First-principles data

hybrid DFT (HSE06) run on CsC₄O₃SF₉ [P2₁] finished: theoretical minimum direct energy gap = 7.58 eV, theoretical SOC-corrected band gap = 7.58 eV